Calculated properties

With revPBE+D3(BJ), we obtain for MgTl2C2 in P-3m1 a density of states within about 0.2 eV of the Fermi level of 0.328 states/eV per atom.
With DFT-PBE, we obtain for MoZrN2 in P-3m1 a density of states within about 0.2 eV of the Fermi level of 0.309 states/eV per atom.
Calculations on Ga6VNb in C2/m (strained +4.5% in shear between [100] and [010]) with DFT-PBE yield a density of states within about 0.2 eV of the Fermi level of 0.198 states/eV per atom.
With rev-vdW-DF2, we obtain for nickel dichloride (NiCl2) in Fm-3m (at p = 3 GPa) (remark: doubtful) a density of states within about 0.2 eV of the Fermi level of 0.738 states/eV per atom and a spin polarisation near the Fermi level of -97.70 %.
Calculations on FeCo6Pt in P4/mmm (-1.5% biaxial strain in the (110) plane) with DFT-PBE yield a density of states within about 0.2 eV of the Fermi level of 1.162 states/eV per atom, a spin polarisation near the Fermi level of -63.00 % and a largest spin moment on one atom of 2.528 μB.
With DFT-PBEsol, we obtain for a free-standing 2D crystal of nickel monoxide (NiO) a density of states within about 0.2 eV of the Fermi level of 0.702 states/eV per atom, a spin polarisation near the Fermi level of -37.86 % and a largest spin moment on one atom of 0.851 μB.
Calculations on Ni3Pd2PtSi3 in Pm ((001) in-plane biaxial strain of +2%, no out-of-plane cell relaxation) with DFT-PBEsol yield a density of states within about 0.2 eV of the Fermi level of 0.259 states/eV per atom.
With DFT-PBEsol, we obtain for PdWGe in P-62m a density of states within about 0.2 eV of the Fermi level of 0.703 states/eV per atom.
Calculations on L12 PtNi3 with DFT-PBE yield a density of states within about 0.2 eV of the Fermi level of 1.573 states/eV per atom, a spin polarisation near the Fermi level of -65.70 % and a largest spin moment on one atom of 0.723 μB.
Calculations on silver ferrite (AgFeO2) in R-3m (+1.5% [1-100] uniaxial strain) with WC yield a density of states within about 0.2 eV of the Fermi level of 0.791 states/eV per atom, a mean Fermi velocity of 1.220 10⁵ m/s, a spin polarisation near the Fermi level of -90.94 % and a largest spin moment on one atom of 0.989 μB.
With DFT-PBEsol, we obtain for Fe2Co in Fmmm (-1.5% biaxial strain in the (010) plane) a density of states within about 0.2 eV of the Fermi level of 0.837 states/eV per atom, a mean Fermi velocity of 3.454 10⁵ m/s, a spin polarisation near the Fermi level of -25.14 %, a largest spin moment on one atom of 2.407 μB, an energy relative to the unstrained cell of 7.275 meV/atom and a mean in-plane stress, positive in tension of -6.933 GPa.
Calculations on AuLa in Cmcm with DFT-PBE yield a density of states within about 0.2 eV of the Fermi level of 0.743 states/eV per atom and a mean Fermi velocity of 4.259 10⁵ m/s.